Computed values

Calculations on hexagonal Mg3 Zr4 (P6_3/m) with optB88-vdW yield a DOS near EF (about ±0.4 eV) of 0.899 states/eV per atom.
With HSE06+D3, we obtain for a 2D form of trigonal Hf2 Se6 Sn1 (P-31m) (1 layer) a calculated minimum vertical band gap of 1.487 eV.
With r2SCAN, we obtain for monoclinic Cr2 Nb2 Ti1 V2 (C2/m) a D_calc of 7.157 g/cm^3, a mean nearest-neighbor separation of 2.542 Å, a unit-cell parameter a of 9.721 Å, a b lattice parameter of 3.029 Å, a c-axis lattice parameter of 7.064 Å and an interaxial angle β in the conventional cell of 101.3 deg.
Calculations on a (0 0 1)-oriented surface of orthorhombic thallium manganese chloride (TlMnCl3) (Pnma) (21.7 Å film) with PBEsol+DMFT yield a highest long-lived on-site d-electron moment in the paramagnetic (PM) phase of 4.877 μB and a max. d-shell μ_inst of 4.889 μB.
Calculations on ScWCr4 (F-43m) with AM05 (remark: doubtful: it includes the strain energy of another functional's geometry) yield an enthalpy of formation of 0.06 eV per atom.
With r2SCAN, we obtain for rhombohedral Co1 F6 Pt1(10-10) surface (R-3) (5.8 Å film) (remark: doubtful) a magnetization M of 0.50 μ_B/atom.
Calculations on LiMgCl2Br (P21/m) with rVV10 (remark: without LO-TO splitting) yield an ω_max(Γ) of 350 cm⁻¹.
With BEEF-vdW, we obtain for a neutral Y vacancy (V_Y) in tetragonal As2 Ni4 Y1 (P4_2/mnm) (28-atom cell) a DOS near EF (about ±0.4 eV) of 0.802 states/eV per atom.
With r2SCAN+SOC, we obtain for a Sb-for-Pd substitution (Sb_Pd) in hexagonal Ge1 Pd1 Ti1 (P-62m) (11.1% Sb) a DOS near EF (about ±0.4 eV) of 0.649 states/eV per atom.
Calculations on a Zr-for-Y substitution (Zr_Y) (6-fold site) in orthorhombic O7 Ru1 Y3 (C222_1) (1 in 12) with r2SCAN+D3(BJ)-ATM (remark: not the ground state; doubtful: it includes the strain energy of another functional's geometry) yield a ΔE_sub of -0.11 eV.
Calculations on Ca2MgPt7P3 (I-4m2) with HSE12 yield a DOS near EF (about ±0.4 eV) of 0.212 states/eV per atom.
Calculations on tetragonal Al2 Se2 Te1 (I4_1md) with r2SCAN yield a volume of 28.9 Å³ per atom.
With PBEsol, we obtain for orthorhombic Fe1 Mn5 (Cmmm) (remark: doubtful) an isotropic aggregate VP of 6.549 km s⁻¹, a polycrystalline shear wave velocity of 3.849 km s⁻¹ and a Debye temperature from elastic constants of 578.7 K.
Calculations on tetragonal Cd3 Mg1 Pd18 Ta2 (I4mm) with r2SCAN+D3(BJ)-ATM (remark: doubtful: it includes the strain energy of another functional's geometry) yield an energy of mixing ΔE_mix (reference states: Mg2TaPd9 and Cd2TaPd9, both in space group P4/mmm) of 0.787 meV/atom.
Calculations on orthorhombic Pb4 Se2 Sn1 Te3 (Fmm2) with LDA yield a calculated energy of the lowest unoccupied state relative to the highest occupied state of 0.124 eV.
With HSE06, we obtain for a Cr-for-Ti substitution (Cr_Ti) (7-fold site) in tetragonal Se4 Ti5 (I4/m) (1 in 15) (remark: doubtful: it includes the strain energy of another functional's geometry) a ΔE_sub of 2.41 eV.
With PBEsol+DMFT, we obtain for a neutral Ti-on-Y antisite in Mg6YTi (P4/mmm) (32-atom cell) a highest long-lived on-site d-electron moment in the paramagnetic (PM) phase of 2.161 μB and a max. d-shell μ_inst of 2.594 μB.
Calculations on a neutral Ti vacancy (Vac_Ti) in rhombohedral Ti2 V2 W3 (R-3m) (28-atom cell) with r2SCAN yield an avg. 1NN radial relaxation around the defect (+ outward, − inward) of -0.048 Å and a maximum atomic displacement in the host lattice of 0.267 Å.
With HSE06, we obtain for tetragonal H5 Mn1 Rb3 (I4/mcm) (remark: not the ground state) a calculated largest energy gap near the Fermi level of 3.649 eV, a calculated energy of the lowest unoccupied state relative to the highest occupied state of 3.649 eV and a largest on-site spin moment of 4.391 μB.
Calculations on orthorhombic Co1 Ge1 Ti1 Zr1 (Pmc2_1) with PBEsol yield a calculated VBM–CBM gap of 0.00 eV.
Calculations on orthorhombic Mg2 O3 Zn1(0 1 0) surface (Cmmm) (19.1 Å film) with N12-SX yield a calculated minimum vertical band gap of 4.718 eV.
Calculations on Co substituting for Ru (site 2 of 4) in Ru7Ni3 (P-6m2) (14.3% Co) with SCAN+rVV10 yield a DOS near EF (about ±0.4 eV) of 1.079 states/eV per atom, a spin polarization around the Fermi energy of -22.87 %, a M_tot per cell of 3.314 μB and a largest on-site spin moment of 1.718 μB.
With LDA, we obtain for Pb substituting for Li in Na2LiRhH6 (Fm-3m) (1 in 4) (remark: doubtful: it includes the strain energy of another functional's geometry) a ΔE_sub of 3.57 eV.
Calculations on a N-for-O substitution (N_O) in monoclinic molybdenum oxytrichloride (MoOCl3) (C2) (1 in 6) with r2SCAN (remark: doubtful: the result may have an error that comes from the set-up or the analysis) yield a largest on-site spin moment of 0.473 μB.
Calculations on monoclinic Au4 Ba9 Bi2 La1 (C2/m) (far pair) with HSE06 (remark: doubtful: it includes the strain energy of another functional's geometry) yield an E_int of the pair (< 0 for attraction) of -0.103 eV.
Calculations on a (110) film of IrCo2Al (about 7 Å thick, with Cu for the outermost Al) with HSE06 yield a calculated VBM–CBM gap of 0.00 eV.
Calculations on a neutral Zn vacancy (V_Zn) in monoclinic Cd1 Mg1 Se3 Zn1 (Cm) (36-atom cell) with r2SCAN-L yield a M_tot per cell of 1.953 μB and a largest on-site spin moment of 0.218 μB.
Calculations on a Re-for-Mn substitution (Re_Mn) in cubic H6 K2 Mn1 (Fm-3m) (1 in 4) with HSE06 (remark: doubtful) yield a calculated largest energy gap near the Fermi level of 1.726 eV.
With PBEsol, we obtain for a neutral Na vacancy (Vac_Na) (site 1 of 2) in orthorhombic F7 Na2 Ni1 V1 (Imma) (44-atom cell) (remark: not the ground state) a calculated energy of the lowest unoccupied state relative to the highest occupied state of 0.000 eV.
With rev-vdW-DF2, we obtain for the (001) surface of YAl (Cmcm) (8.8 Å film) (remark: doubtful: it includes the strain energy of another functional's geometry) a surface energy σ of 1.26 J m⁻².
With HSE06, we obtain for a neutral Ru vacancy (V_Ru) in cubic Ge2 Ru1 W1 (Fm-3m) (32-atom cell, from the pure elements) (remark: doubtful: it includes the strain energy of another functional's geometry) a formation enthalpy of 1.20 eV.
Calculations on a Sb-for-Fe substitution (Sb_Fe) in L21 Co2FeAl (1 in 8) with HSE06 (remark: doubtful) yield a DOS near EF (about ±0.4 eV) of 0.368 states/eV per atom and a spin polarization around the Fermi energy of -23.38 %.